DFT results

RPBE at r²SCAN's lattice gives a B_Si center in beta-Si3N4 (Cs geometry, charge q = -1) a ⟨d(B–N)⟩ over 4 N neighbors of the defect B of 1.611 Å.